Calculated properties

Calculations on BBr3 adsorbed on Mo(110) with r2SCAN+rVV10//rev-vdW-DF2 (remark: the same calculation in rev-vdW-DF2 missed its lab check on binding energies; some starts fell apart, so it may be short-lived) yield a harmonic free energy of adsorption at 10 Pa (200 °C) of 0.31 eV, a harmonic free energy of adsorption at 10 Pa (300 °C) of 0.56 eV and a harmonic free energy of adsorption at 10 Pa (400 °C) of 0.81 eV.
With rev-vdW-DF2, we obtain for the CHCOH/Ru(0001) adsorption system (remark: this method missed its lab check on binding energies) a harmonic free energy of adsorption at 10 Pa (200 °C) of -2.31 eV, a harmonic free energy of adsorption at 10 Pa (300 °C) of -2.03 eV and a harmonic free energy of adsorption at 10 Pa (400 °C) of -1.76 eV.